| crystal | space group | case | functional | remark | result |
|---|---|---|---|---|---|
| TaRuB (tantalum ruthenium boride) | No. 51 | r2SCAN-relaxed structure, b < c < a | PBEsol | - | ballistic conductance per unit area across the (001) plane 0.211 ×10¹⁵ S/m²; ballistic conductance per unit area across the (100) plane 0.416 ×10¹⁵ S/m²; ballistic conductance per unit area across the (010) plane 0.897 ×10¹⁵ S/m²; ballistic conductance per unit area across the (110) plane 0.870 ×10¹⁵ S/m²; ballistic conductance per unit area across the (101) plane 0.289 ×10¹⁵ S/m²; ballistic conductance per unit area across the (011) plane 0.806 ×10¹⁵ S/m² |
| hydroxylated h-La2O3(0001) with 10.0 OH nm⁻² | - | Hf atom (in C6H16HfN2; bonded to 2 N, and to 3 O of the surface) of the adsorbed product of the step O-H* + O-Hf(NEtMe)3* → (O)2Hf(NEtMe)2* + HNEtMe (earlier: Hf(NEtMe)4 binds at O-H and loses NEtMe as HNEtMe), surface concentration Γ = 0.83 nm⁻² | r2SCAN+rVV10 | one of several forms of this termination; the surface is metastable, as it has a lower form; the product may have lower forms | min. Hf-N bond distance 2.11 angstrom; longest Hf–N bond length 2.17 angstrom; minimum Hf–O bond distance to the substrate 1.93 angstrom; distance from Hf to the farthest surface O atom bonded to it 2.23 angstrom; z − z(top heavy atom of the adsorbate-free surface) 1.0 angstrom |
| In2O3 in the amorphous phase | - | In atom (bonded to 5 O at 2.04 to 2.55 Å), undefected host, quenched structure no. 2 | LAK on r2SCAN geometries | such values missed their lab check, which had only other elements; a learned potential made the glass | ¹¹⁵In quadrupole coupling C_Q (eQV_zz/h) 298 MHz |
| As2Se3 glass | - | reaction As-Se + H2O → As-OH + H-Se of one molecule with one As-Se bond, in the transition-state structure for one 2.52 Å bond of the attacked AsSe3 unit, selected for a low-energy TS, the leaving Se bridging 2 As at an angle of 87° | r2SCAN+rVV10 | a learned potential made the glass | Bader atomic charge Q of the attacked arsenic centre 0.88 e; atoms-in-molecules (AIM) net charge of the leaving selenium -0.44 e; AIM charge on the oxygen atom from the reactant molecule -1.16 e; net atomic charge of the transferred H from Bader analysis 0.31 e |
| elementary step cyclo[CH2CH2CHCHCH]* → c-C5H6* + H* on RhAl(110) (Al/Rh termination) | - | - | RPBE//rev-vdW-DF2 | not checked against measurements | ΔEr (each adsorbed species calculated separately) -0.22 eV |
| amorphous indium-gallium oxide (1:1 In:Ga) | - | O atom (bonded to 1 In and 2 Ga; 3.80 Å from the defect) at an O vacancy holding one H (charge -1; as H on metal; the missing O was bonded to 3 In and 1 Ga; nearest metals In at 2.0 Å, Ga at 2.1 Å, In at 2.2 Å, In at 2.4 Å and Ga at 3.2 Å) | r2SCAN | such values missed their lab check; a learned potential made the glass; it may ionize in a larger cell; metals trap two of the electrons, and in HSE06 such forms are almost never as stable as charge +1 | ¹⁷O QCC (C_Q) 5.11 MHz; asymmetry parameter of the nuclear quadrupole interaction 0.29 |
| YAl3N4 (yttrium aluminum nitride) | No. 8 | Mo-on-Y substitution, ordered alloy | HSE06 | a charge may not be stable | minimum stable charge state -1 e |
| bare MgO(100) | - | F atom (bonded to Si, and to Mg of the surface; one of 4 alike) of intact adsorbed SiF4, coverage 0.71 per nm² | r2SCAN ΔSCF on r2SCAN+rVV10 geometries | not checked against measurements | F 1s CLS vs. Si-bonded F in gas-phase SiF4 -3.34 eV; F 1s CLS in the initial-state approximation, relative to F bonded to Si in isolated SiF4 molecules -1.76 eV; screening contribution to the F 1s binding energy shift with respect to F bound to Si in gaseous SiF4 -1.58 eV |